DFT results

formula; symmetry; functional; result
W3SeO12; C2, monoclinic; DFT (r2SCAN); "calculated density 7.756 g/cm^3; avg. NN distance rNN 1.843 Å; a-axis length 10.09 Å; b-axis lattice constant 8.250 Å; unit-cell parameter c 4.816 Å; conventional unit cell angle β 118.5 °"
Zr3GeO8; P-43m; hybrid DFT (HSE06); "calculated density 6.117 g/cm^3; avg. NN distance rNN 1.955 Å; a-axis length 5.049 Å; mean Ge–neighbor distance (6 nearest neighbors) 2.063 Å; mean Zr–neighbor distance (6 nearest neighbors) 2.172 Å"
Zr2Pd3CoSi4; C222, orthorhombic; DFT (r2SCAN); "calculated density 7.319 g/cm^3; avg. NN distance rNN 2.451 Å; a-axis length 5.510 Å; b-axis lattice constant 10.04 Å; unit-cell parameter c 5.517 Å; mean Co–neighbor distance (4 nearest neighbors) 2.316 Å"
AsNF2; Cmc21, orthorhombic; HSE06+D3; "calculated density 3.382 g/cm^3; avg. NN distance rNN 1.705 Å; a-axis length 8.815 Å; b-axis lattice constant 5.529 Å; unit-cell parameter c 5.115 Å; mean As–neighbor distance (4 nearest neighbors) 1.707 Å"
Cs2Rb2Na8AsP3; Fmm2; hybrid DFT (HSE06); "calculated density 2.599 g/cm^3; avg. NN distance rNN 3.120 Å; a-axis length 9.991 Å; b-axis lattice constant 13.75 Å; unit-cell parameter c 14.67 Å; mean As–neighbor distance (6 nearest neighbors) 3.017 Å"
Zn3Mg2S4O; C2, monoclinic; hybrid DFT (HSE06); "calculated density 3.450 g/cm^3; avg. NN distance rNN 2.173 Å; a-axis length 11.80 Å; b-axis lattice constant 5.303 Å; unit-cell parameter c 8.348 Å; conventional unit cell angle β 134.2 °"
Y4P2TeSe; C2/m; DFT (r2SCAN); "calculated density 5.217 g/cm^3; avg. NN distance rNN 2.842 Å; a-axis length 28.68 Å; b-axis lattice constant 4.062 Å; unit-cell parameter c 7.035 Å; conventional unit cell angle β 104.2 °"
Sc3Pd2Al3Ga; P-6; DFT (r2SCAN); "calculated density 5.200 g/cm^3; avg. NN distance rNN 2.667 Å; unit-cell parameter c 4.053 Å; mean Ga–neighbor distance (4 nearest neighbors) 2.696 Å; mean Al–neighbor distance (4 nearest neighbors) 2.604 Å"
GaIn3TeSe2S; Pm, monoclinic; r2SCAN+D3(BJ); "calculated density 5.208 g/cm^3; avg. NN distance rNN 2.549 Å; a-axis length 6.898 Å; b-axis lattice constant 4.002 Å; unit-cell parameter c 8.751 Å; conventional unit cell angle β 105.1 °"
Ni3Al2AgCu9; Cm; DFT (r2SCAN); "calculated density 8.385 g/cm^3; avg. NN distance rNN 2.483 Å; a-axis length 4.509 Å; b-axis lattice constant 7.783 Å; unit-cell parameter c 10.39 Å; conventional unit cell angle β 98.61 °"
AlNi2; Pnma, orthorhombic; DFT (r2SCAN); "calculated density 7.120 g/cm^3; avg. NN distance rNN 2.416 Å; a-axis length 4.938 Å; b-axis lattice constant 3.723 Å; unit-cell parameter c 7.325 Å; mean Ni–neighbor distance (13 nearest neighbors) 2.566 Å"
Sn3Y2La4N2; Imm2, orthorhombic; DFT (r2SCAN); "calculated density 5.966 g/cm^3; avg. NN distance rNN 2.638 Å; a-axis length 4.898 Å; b-axis lattice constant 4.907 Å; unit-cell parameter c 25.88 Å; mean nearest-neighbour distance of La 2.480 Å"